Formula & Symmetry & Case & Functional & Result & expt. \\
\hline
WSO6 & P4/mmm, no. 123 & - & DFT-PBE & c33 431.3 GPa; c44 84.93 GPa & - \\
InBP2 & P3m1, no. 156 & - & DFT-PBE & c33 245.8 GPa; c44 40.34 GPa & - \\
Mg2CdZnO4 & P4/mmm & - & DFT-PBEsol & c33 250.7 GPa; c44 87.38 GPa; Poisson's ratio from the Hill-averaged bulk and shear moduli 0.286; longitudinal sound velocity vl (polycrystalline) 6.822 km/s; polycrystalline transverse sound velocity 3.737 km/s; Debye temperature ΘD from the average sound velocity 564.5 K & - \\
WMoTe4 & P-6m2, no. 187 & - & rev-vdW-DF2 & c33 46.66 GPa; c44 20.88 GPa; Poisson's ratio from the Hill-averaged bulk and shear moduli 0.185 & - \\
GaAlSb2 & P3m1 & - & DFT-r2SCAN & c33 120.4 GPa; c44 26.64 GPa; Poisson's ratio from the Hill-averaged bulk and shear moduli 0.247; Vickers hardness predicted by an empirical model 4.993 GPa; longitudinal sound velocity vl (polycrystalline) 4.509 km/s; polycrystalline transverse sound velocity 2.613 km/s & Al0.5Ga0.5Sb (alloy, F-43m): Knoop hardness = 335 kgf/mm² (polycrystal) \\
wurtzite indium monophosphide & - & - & DFT-PBEsol & c33 132.4 GPa; c44 26.65 GPa; Poisson's ratio from the Hill-averaged bulk and shear moduli 0.295; Vickers hardness predicted by an empirical model 4.863 GPa; longitudinal sound velocity vl (polycrystalline) 4.809 km/s; polycrystalline transverse sound velocity 2.593 km/s & InP (F-43m): Poisson's ratio = 0.36, longitudinal speed of sound = 4.99 km/s, transverse speed of sound = 3.1 km/s; InP (zincblende, F-43m): Knoop hardness = 401 kgf/mm² \\
WSiC2 & P3m1, no. 156 & - & DFT-r2SCAN & c33 539.3 GPa; c44 52.70 GPa; Poisson's ratio from the Hill-averaged bulk and shear moduli 0.328; longitudinal sound velocity vl (polycrystalline) 6.609 km/s; polycrystalline transverse sound velocity 3.343 km/s; Debye temperature ΘD from the average sound velocity 494.5 K & - \\
Ag2TaNbO6 & R3 & - & RPBE & c33 197.1 GPa; c44 23.68 GPa; Poisson's ratio from the Hill-averaged bulk and shear moduli 0.376; longitudinal sound velocity vl (polycrystalline) 4.659 km/s; polycrystalline transverse sound velocity 2.080 km/s; Debye temperature ΘD from the average sound velocity 297.4 K & - \\
yttrium monoaluminate & R32, no. 155 & - & DFT-PBEsol & c33 229.9 GPa; c44 75.81 GPa; Poisson's ratio from the Hill-averaged bulk and shear moduli 0.312; longitudinal sound velocity vl (polycrystalline) 7.724 km/s; polycrystalline transverse sound velocity 4.038 km/s; Debye temperature ΘD from the average sound velocity 599.1 K & YAlO3 (perovskite structure, Pnma): longitudinal speed of sound = 8.12 km/s (polycrystal), transverse speed of sound = 4.57 km/s (polycrystal) \\
MgCd3 & P-6m2 & - & RPBE & c33 65.08 GPa; c44 10.85 GPa; Poisson's ratio from the Hill-averaged bulk and shear moduli 0.369; longitudinal sound velocity vl (polycrystalline) 2.837 km/s; polycrystalline transverse sound velocity 1.290 km/s; Debye temperature ΘD from the average sound velocity 152.0 K & - \\
Ga5BAs6 & P3m1 & - & DFT-r2SCAN & c33 175.2 GPa; c44 46.74 GPa; Poisson's ratio from the Hill-averaged bulk and shear moduli 0.235; Vickers hardness predicted by an empirical model 7.623 GPa; longitudinal sound velocity vl (polycrystalline) 5.264 km/s; polycrystalline transverse sound velocity 3.098 km/s & - \\
ScCu2InO4 & P-3m1 & - & PBE+U+D3(BJ)-ATM & c33 336.7 GPa; c44 14.68 GPa; Poisson's ratio from the Hill-averaged bulk and shear moduli 0.366; longitudinal sound velocity vl (polycrystalline) 5.776 km/s; polycrystalline transverse sound velocity 2.652 km/s; Debye temperature ΘD from the average sound velocity 374.5 K & - \\
AuCdSn2 & P-3m1, no. 164 & - & DFT-PBEsol & c33 106.8 GPa; c44 17.77 GPa & - \\
Sr6N2PSb & P4/mmm, no. 123 & - & DFT-PBEsol & c33 119.3 GPa; c44 35.32 GPa & - \\
W2MoTaS8 & P-6m2, no. 187 & - & GFN1-xTB (tight binding) & c33 88.78 GPa; c44 8.01 GPa & - \\
potassium yttrium tetrafluoride & R-3m, no. 166 & - & DFT-PBE & c33 70.16 GPa; c44 25.46 GPa; Poisson's ratio from the Hill-averaged bulk and shear moduli 0.273; longitudinal sound velocity vl (polycrystalline) 4.966 km/s; polycrystalline transverse sound velocity 2.777 km/s; Debye temperature ΘD from the average sound velocity 361.7 K & - \\
KSnAs & P6_3mc, no. 186 & - & DFT-PBEsol & c33 39.90 GPa; c44 15.73 GPa; Poisson's ratio from the Hill-averaged bulk and shear moduli 0.245; longitudinal sound velocity vl (polycrystalline) 3.475 km/s; polycrystalline transverse sound velocity 2.019 km/s; Debye temperature ΘD from the average sound velocity 212.5 K & - \\
Hf2GeSiO8 & I-4, no. 82 & - & DFT-PBEsol & c33 356.3 GPa; c44 84.35 GPa; Poisson's ratio from the Hill-averaged bulk and shear moduli 0.315; longitudinal sound velocity vl (polycrystalline) 6.854 km/s; polycrystalline transverse sound velocity 3.566 km/s; Debye temperature ΘD from the average sound velocity 553.2 K & - \\
wurtzite lanthanum mononitride & - & - & DFT-PBEsol & c33 84.58 GPa; c44 36.78 GPa; Poisson's ratio from the Hill-averaged bulk and shear moduli 0.399; longitudinal sound velocity vl (polycrystalline) 4.451 km/s; polycrystalline transverse sound velocity 1.825 km/s; Debye temperature ΘD from the average sound velocity 221.8 K & LaN (B1, Fm-3m): Debye temperature = 300 K (calorimetric, computed per mole of metal atoms only, low-temperature specific heat) \\
InAl2P3 & P3m1, no. 156 & - & DFT-PBE & c33 147.6 GPa; c44 35.75 GPa; Poisson's ratio from the Hill-averaged bulk and shear moduli 0.269; Vickers hardness predicted by an empirical model 6.144 GPa; longitudinal sound velocity vl (polycrystalline) 6.335 km/s; polycrystalline transverse sound velocity 3.563 km/s & - \\
Cu2InGaO4 & P-3m1, no. 164 & - & DFT-PBE & c33 378.3 GPa; c44 23.33 GPa; Poisson's ratio from the Hill-averaged bulk and shear moduli 0.356; longitudinal sound velocity vl (polycrystalline) 5.551 km/s; polycrystalline transverse sound velocity 2.623 km/s; Debye temperature ΘD from the average sound velocity 376.3 K & - \\
magnesium dibromide & R-3m, no. 166 & using the MgCl2 cell parameters & revPBE+D3 & c33 97.67 GPa; c44 24.60 GPa; Poisson's ratio from the Hill-averaged bulk and shear moduli 0.302 & - \\
defect chalcopyrite CdIn2Se4 & I-4 & - & vdW-DF-cx & c33 50.01 GPa; c44 24.53 GPa; Poisson's ratio from the Hill-averaged bulk and shear moduli 0.304; longitudinal sound velocity vl (polycrystalline) 3.218 km/s; polycrystalline transverse sound velocity 1.706 km/s; Debye temperature ΘD from the average sound velocity 186.2 K & - \\
LaAl2N3 & P-3m1, no. 164 & - & DFT-PBEsol & c33 459.9 GPa; c44 64.71 GPa & - \\
Sn2CdS3 & P-3m1, no. 164 & - & DFT-PBE & c33 85.41 GPa; c44 24.83 GPa & - \\
CdZnTe2 & P3m1 & - & DFT-PBEsol & c33 87.55 GPa; c44 15.02 GPa & - \\
GeSi7 & I-42m, no. 121 & - & GFN1-xTB (tight binding) & c33 125.6 GPa; c44 55.26 GPa; Poisson's ratio from the Hill-averaged bulk and shear moduli 0.268; Vickers hardness predicted by an empirical model 6.793 GPa; longitudinal sound velocity vl (polycrystalline) 7.519 km/s; polycrystalline transverse sound velocity 4.236 km/s & - \\
titanium disulphide & P6_3mc, no. 186 & - & PBE+D3(BJ) & c33 49.26 GPa; c44 9.33 GPa & - \\
Al3PAsSb & P3m1 & - & DFT-PBE & c33 130.5 GPa; c44 32.26 GPa; Poisson's ratio from the Hill-averaged bulk and shear moduli 0.256; Vickers hardness predicted by an empirical model 5.567 GPa; longitudinal sound velocity vl (polycrystalline) 5.699 km/s; polycrystalline transverse sound velocity 3.265 km/s & - \\
aluminum monophosphide & P6_3mc, no. 186 & using the AlAs cell parameters & RPBE+D3 & c33 127.6 GPa; c44 37.67 GPa & - \\
In3GaN4 & P3m1 & - & DFT-r2SCAN & c33 274.0 GPa; c44 54.22 GPa; Poisson's ratio from the Hill-averaged bulk and shear moduli 0.315; Vickers hardness predicted by an empirical model 9.498 GPa; longitudinal sound velocity vl (polycrystalline) 5.889 km/s; polycrystalline transverse sound velocity 3.061 km/s & - \\
CdHgS2 & P3m1, no. 156 & - & optB88-vdW & c33 84.27 GPa; c44 10.64 GPa; Poisson's ratio from the Hill-averaged bulk and shear moduli 0.391; longitudinal sound velocity vl (polycrystalline) 3.510 km/s; polycrystalline transverse sound velocity 1.487 km/s; Debye temperature ΘD from the average sound velocity 167.3 K & - \\